With r2SCAN on r2SCAN+rVV10 geometries, we obtain for an unsupported 8-cation-layer ZrO2 (101) slab cleaved from the centrosymmetric orthorhombic Pbcn phase (2 adsorbed H2O per face per 41 Å² surface unit cell, indices based on a 5.0 × 5.6 × 5.2 Å unit cell) (remark: not checked against measurements) an energy of the uncleaved crystal above the bulk monoclinic phase (space group P21/c) of 125.9 meV per cation. Calculations on a substrate-free HfO2 film 8 cation layers thick, cut parallel to the (110) plane of the cubic Fm-3m crystal (zero adsorbate coverage) with HSE06 on r2SCAN+rVV10 geometries (remark: not checked against measurements) yield an energy of the uncleaved crystal above the bulk monoclinic phase (space group P21/c) of 237.2 meV per cation. With HSE06 on r2SCAN+rVV10 geometries, we obtain for an unsupported 6-cation-layer Hf0.5Zr0.5O2 (010) slab cleaved from the centrosymmetric orthorhombic Pbcn phase (indices in the a, b, c = 4.9, 5.7, 5.2 Å setting, Hf/Zr alternating plane by plane, after adsorption of 1 H2O per side per 26 Å² cell) (remark: not checked against measurements) an energy of the uncleaved crystal above the bulk monoclinic phase (space group P21/c) of 84.1 meV per cation.